The reaction Y* + 3 F* + 3 Si(CH3)3(OCH3)(g) → Y vacancy + Y(OCH3)3(g) + 3 SiF(CH3)3(g) at a top Y atom (originally bonded to 8 F) on (010) YF₃ surface (1.66 nm² cell) was studied in r2SCAN+rVV10 (remark: this method missed its lab check on which materials etch), where its overall energy of reaction per atom etched equals 6.70 eV.
Within rev-vdW-DF2//r2SCAN+rVV10, the reaction RuCp2 → C10H9Ru* + H* (by C-H scission, with the H going to the surface's N; RuCp2 = bis(cyclopentadienyl)ruthenium) at a full inhibitor layer of ethanol (bound by EtOH → C2H5O* + ½ H2; 6.7 per nm²), less one molecule per cell, on bare TiN(100) (1.78 nm² cell) (remark: not checked against measurements; a lower path may exist; its electronic state is in doubt) is found to have a surface reaction barrier starting from the adsorbed state of 2.55 eV.
Within RPBE//r2SCAN+rVV10, a clean Al(111) slab (0.83 nm² cell) is found to have a work function (WF) of 4.02 eV.
Within r2SCAN+rVV10//rev-vdW-DF2, the O-transfer step from adsorbed MoOCl₂ to the Mo(321) surface, MoOCl₂* → MoCl₂* + O* (remark: the same calculation in rev-vdW-DF2 missed its lab check) is found to have an activation energy from the adsorbed reactant of 0.39 eV.
Within binary-encounter-Bethe (BEB) theory on Hartree-Fock orbitals with an ωB97M-V threshold, gaseous RuOBr2 (name: dibromooxoruthenium) (remark: not checked against measurements; Hartree-Fock's electronic state may differ from DFT's; a ground state's spin is unsure) is found to have an electron-impact ionisation rate coefficient for Maxwellian electrons at kT = 2 eV of 3.2e-16 m³/s, an electron-impact ionisation rate coefficient for Maxwellian electrons at kT = 3 eV of 2.7e-15 m³/s, an electron-impact ionisation rate coefficient for Maxwellian electrons at kT = 5 eV of 1.8e-14 m³/s and an electron-impact ionisation rate coefficient for Maxwellian electrons at kT = 10 eV of 9.1e-14 m³/s.
An Ag interstitial defect in bixbyite diindium trioxide [Ia3̄, #206] was studied in DD-RSH-CAM + a hydrogenic model with r2SCAN's band mass (remark: a lower state may be missing; less sure for a partly filled d or f shell; the host's gap may be too wide; this method missed its lab check), where its transition level ε(0/+) measured from the VBM equals 3.65 eV and its donor ionization energy (0/+) equals 0.03 eV.
Within scalar-relativistic r2SCAN, a single gas-phase pair of neutral Co and Zr atoms (lowest electronic state found, classical scattering by the repulsive part of the potential, by centre-of-mass energy) (remark: not checked against measurements) is found to have an elastic momentum-transfer cross section Q_m at 100 eV of 3.54 Å², an elastic momentum-transfer cross section Q_m at 300 eV of 2.32 Å², an elastic momentum-transfer cross section Q_m at 1000 eV of 1.35 Å² and an elastic momentum-transfer cross section Q_m at 3000 eV of 0.710 Å².
the aqueous cleavage of the Si-O bond of Si(OH)3-OH by F⁻ with NH4⁺ (3 further explicit waters, etchant at 1 mol/L, its parts already together, associative path) was studied in PBE0-D3(BJ)/SMD//B3LYP-D4 (remark: this method missed its lab check), where its Gibbs free energy of association of the separated reactants into the reactant complex at 25 °C equals 6.8 kJ mol⁻¹, its activation free energy from the separated reactants to the first transition state (Si–F bond formation) at 25 °C equals 45.9 kJ mol⁻¹, its Gibbs free energy of the intermediate (adduct) relative to the separated reactants at 25 °C equals 27.2 kJ mol⁻¹, its Gibbs free energy of TS2 (Si–O bond cleavage with H transfer) relative to the separated reactants at 25 °C equals 56.9 kJ mol⁻¹ and its Gibbs free energy change from the separated reactants to the product complex at 25 °C equals 20.3 kJ mol⁻¹.
An O atom (bonded to 3 Ga at 1.84 to 1.94 Å) (the highest in coupling of 3 such) in amorphous GaZnO_x (Ga/Zn = 5/1) (defect-free, quenched sample 1) was studied in r2SCAN (remark: such values missed their lab check; a learned potential made the glass), where its ¹⁷O QCC (C_Q) equals 6.72 MHz and its EFG asymmetry parameter η equals 0.22.
Within HSE06+rVV10 on r2SCAN+rVV10 geometries, Ir adatom on a free-standing GaSe monolayer containing a single top-layer Se vacancy (remark: the same calculation in r2SCAN+rVV10 missed its lab check) is found to have a −ΔE_ads at the most stable site, relative to the free atom of 7.77 eV, a transition-state energy for penetration relative to the free atom of -1.79 eV, an energy of the most strongly bound site measured from the adatom state on the pristine sheet of -6.28 eV and a relative energy of the pass-through transition state (zero: adatom on pristine sheet) of -0.30 eV.
the scission of the Si-N bond of Si(NH₂)₃-NHSiF₃ (a Si3N4 model cluster) by HF₂⁻ in aqueous solution (3 further explicit waters, etchant at 1 mol/L, associative path) was studied in ωB97M-V/C-PCM//B3LYP-D4 (remark: this method missed its lab check; the change with temperature is unreliable; probably overstates the barrier, as another protonated group would leave first; ωB97M-V's Si-N barriers are far below those from measured etch rates), where its base-10 logarithm of the per-bond Eyring rate in s⁻¹ at 80 °C and an etchant concentration of 1 mol L⁻¹ equals 0.8.
2,2,6,6-tetramethyl-3,5-heptanedione (enol) adsorbed on bare Co(0001) (coverage 0.68 per nm², intact) was studied in r2SCAN+rVV10, where its q_ads (Bader, net) equals -0.80 e, its work function shift upon adsorption equals -1.14 eV and its absolute net spin population of the adsorbate from Hirshfeld analysis equals 0.28 Bohr magnetons.
Within rev-vdW-DF2, Al/Ru-terminated RuAl(110) with one Ru atom 4.2 Å below the surface replaced by P (remark: this method missed its lab check on pure metals) is found to have a substitution energy E_sub with PH₃ gas minus 3/2 H₂ as the P reservoir and solid Ru as the Ru reservoir of 0.66 eV.
gaseous Si(iBu)F2 (name: difluoro(isobutyl)silicon) was studied in PBE0-D3(BJ)//ωB97X-D3(BJ) (remark: not checked against measurements), where its vertical ionisation energy (VIE) equals 8.47 eV, its adiabatic ionization energy equals 7.05 eV, its vertical electron affinity equals 0.83 eV and its anion vertical electron detachment energy (VEDE) equals 2.10 eV.
Within HSE06 on r2SCAN+rVV10 geometries, a freestanding HfO₂ membrane with (110) faces and 6 cation layers, derived from the tetragonal P42/nmc polymorph (indexed on a 3.6 × 3.6 × 5.2 Å cell, with 1 H2O taken up on each face per 26 Å² cell) (remark: not checked against measurements; it may have no barrier to the lower form; sensitive to the arrangement of H; only metastable; the k-mesh can miss a band edge) is found to have a depth of the valence band maximum below the higher of the two surface vacuum levels of 7.61 eV, an ionization potential (IP) at the face with the lower vacuum level of 7.57 eV, an electron affinity (E_vac − E_C), higher-E_vac face of 1.90 eV, a lower-vacuum-level-side electron affinity of 1.86 eV and a calculated band gap E_g (counting any surface states) of 5.71 eV.
Within HSE06, a pair made of a N vacancy and Ti replacing Si in β-trisilicon tetranitride (charge -2, spin 1/2, on the N site with 3 Si at a mean 1.74 Å, about Cs symmetry, nucleus: Si with 4 N at 1.67 to 1.75 Å, 2.99 Å from the atom with the most spin, mean of 2 alike) (remark: the isotropic part lacks core polarization) is found to have an isotropic ²⁹Si hyperfine parameter A_iso of -12.6 MHz and an A_dip(²⁹Si) (A∥ = A_iso + 2A_dip) of -0.71 MHz.
Within HSE06, an O vacancy with one H inside, in amorphous InGaO (cation ratio In:Ga = 2:1) (mean over sites, Fermi level at the conduction band minimum, against ½O2 and ½H2) (remark: a learned potential made the glass; not checked against measurements; some of its traps are shallow in r2SCAN, and may ionise in a larger cell) is found to have an energy of formation for charge state -1 of 5.08 eV.
Within r2SCAN on r2SCAN+rVV10 geometries, the reaction Si-N + H2S → Si-SH + H-N of one molecule with one Si-N bond in amorphous Si₄₄N₆₂H₂₆ (a model of SiN:H at 20 at.% H concentration) (lowest found in a search over such bonds) (remark: barely checked against measurements; the glass is a bond-switching model; probably about 0.2 eV too low, to judge by coupled cluster on molecules; includes a lasting rearrangement of the glass) is found to have a relative TS energy ΔE_TS (w.r.t. the gas-phase reactant and guest-free glass) of 0.55 eV.
the gas-phase dissociative ionization e⁻ + Bi(NH2)2 → Bi(NH2)⁺ + NH2 + 2 e⁻ was studied in ωB97M-V//ωB97X-D3(BJ) (remark: not checked against measurements), where its thermochemical threshold at 0 K equals 9.30 eV.
An O atom (bonded to 1 In and 2 Zn at 1.92 to 2.04 Å) in amorphous multicomponent oxide with In, Ga and Zn cations in a mole ratio of 3:1:2 (defect-free, quenched sample 7) was studied in HSE06 on r2SCAN geometries (remark: such values missed their lab check; a learned potential made the glass), where its ¹⁷O QCC (C_Q) equals 3.28 MHz.
Within r2SCAN+rVV10, ZrCl₄ on the clean rutile TiO₂(110) surface (coverage 0.87 per nm², reacted: split into ZrCl3 (on O and Ti) and Cl (on Ti), 1 Zr-Cl bond opened) (remark: not checked against measurements; depends on the slab's thickness; other products may be lower) is found to have a reactive adsorption energy E_ads vs. gas-phase adsorbate (more negative = stronger binding) of -3.08 eV.
H loss from cyclo[C(CHCH₂)CCCHCH]* to the surface, giving cyclo[C(CHCH)CCCHCH]* + H*, on Ru(101̄5) was studied in r2SCAN+rVV10//rev-vdW-DF2 (remark: the same calculation in rev-vdW-DF2 missed its lab check), where its activation energy from the adsorbed reactant equals 0.56 eV.
An In atom (bonded to 5 O at 2.12 to 2.20 Å) in amorphous In-Zn oxide (In:Zn = 1:3) (defect-free, quenched sample 3) was studied in HSE06 on r2SCAN geometries (remark: such values missed their lab check, which had only other elements; a learned potential made the glass), where its ¹¹⁵In quadrupolar coupling constant C_Q equals -116 MHz.
the gas-phase reaction SnMe3(NHEt) → SnHMe3 + HN=CHMe was studied in transition-state theory on ωB97M-V//PBE0-D3(BJ) (remark: not checked against measurements), where its log10 of the first-order rate coefficient at the high-pressure limit, in s⁻¹, at 200 °C equals -14.3, its log10 of the first-order rate coefficient at the high-pressure limit, in s⁻¹, at 300 °C equals -9.5 and its log10 of the first-order rate coefficient at the high-pressure limit, in s⁻¹, at 400 °C equals -6.1.
Within PBEsol (partly with r2SCAN force constants) + T-matrix and Boltzmann transport, Pt replacing Al in alpha-aluminum(III) oxide [R3̄c, #167] (charge +1, no free-carrier scattering, averaged over directions) (remark: the same calculation in r2SCAN missed its lab check on dopants that give free carriers; the defect's scattering is probably a little low) is found to have a defect density threshold for 10% suppression of κ_ph at room temperature of 1.5e+19 cm^-3 and a defect density threshold for 50% suppression of κ_ph at room temperature of 2.5e+20 cm^-3.
anatase TiO2 with 1 Te for Ti in 8 formula units (stress-free) was studied in LDA (remark: the same calculation in r2SCAN+rVV10 missed its lab check; these methods wrongly put other TiO2 phases below rutile), where its energy with the rutile phase taken as zero equals 13.0 meV per formula unit.
L12 NbZn₃ was studied in r2SCAN+rVV10//rev-vdW-DF2 (remark: not checked against measurements), where its Gibbs energy of formation, harmonic approximation, 200 °C equals -0.168 eV atom⁻¹, its Gibbs energy of formation, harmonic approximation, 300 °C equals -0.160 eV atom⁻¹ and its Gibbs energy of formation, harmonic approximation, 400 °C equals -0.151 eV atom⁻¹.
Within HSE06, Ir replacing Si in quartz (silicon(IV) oxide) [P3₂21, #154] (charge +2, spin 1/2, about C2 symmetry, nucleus: O with 2 Si at 1.58 to 1.63 Å, 3.89 Å from the atom with the most spin, mean of 2 alike) is found to have an a_iso(¹⁷O) of -0.19 MHz, an anisotropic ¹⁷O hyperfine coupling constant b (A∥ = a + 2b) of -0.91 MHz, a ¹⁷O nuclear quadrupole coupling e²Qq/h of -5.54 MHz, an EFG asymmetry parameter η of 0.27, a spin-up minus spin-down electron count in the atom's Voronoi cell of 0.004 electrons and a local p-channel spin population (PAW-sphere projection) of 0.004 electrons.
Within r2SCAN, Al–Y co-doped polar o-phase ZrO₂ (Pca2_1) with Al on 6.25% and Y on 6.25% of cation sites, compensated by vacancies on 3.12% of O sites (stress-free, one quasi-random Zr28Al2Y2O62 cell, single domain, axis 1 the long one and 3 along the polarization as counted from fluorite) (remark: not checked against measurements; a more distorted form of the stress-free polar phase is lower) is found to have a stiffness matrix element C11 of 284 GPa, a stiffness matrix element C22 of 359 GPa, a stiffness matrix element C33 of 345 GPa, a stiffness matrix element C23 of 121 GPa, a stiffness matrix element C13 of 91 GPa and a stiffness matrix element C12 of 120 GPa.
An O atom (neighbours Ga at 1.85 Å (which has 4 O), Ga at 1.88 Å (5 O), Ga at 1.93 Å (3 O); 3.13 Å from the defect) at an O vacancy holding one H (charge 0; as H on metal; the missing O was bonded to 3 Ga; nearest metals Ga at 1.8 Å, Ga at 2.2 Å, Ga at 2.2 Å, Ga at 3.0 Å and Ga at 3.2 Å) in Ga₂O₃ (amorphous) was studied in HSE06 on r2SCAN geometries (remark: a learned potential made the glass; this form is never the stable one in HSE06), where its s-like net spin within the atom's PAW radius equals 0.011 electrons and its l = 1 projected spin population in the atom's PAW augmentation sphere equals 0.062 electrons.
Mn replacing C in β-carborundum was studied in r2SCAN with HSE06 band edges (remark: a further charge may be stable; this method missed its lab check), where its highest stable defect charge state equals 2 e and its lowest value of q among the stable charge states equals 0.00 e.
Within r2SCAN with HSE06 band edges, Sn replacing Zn in wurtzite zinc monoxide (remark: a further charge may be stable) is found to have a highest stable defect charge state of 2 e and a lowest value of q among the stable charge states of 0.00 e.